Crystal; Symmetry; Functional; Average volume of gadolinium atoms by Bader partitioning [Å³]; Average volume of oxygen atoms by Bader partitioning [Å³]; Average volume of fluorine atoms by Bader partitioning [Å³]
GdOF; P4/nmm; DFT-r2SCAN; 14.4; 13.8; 13.9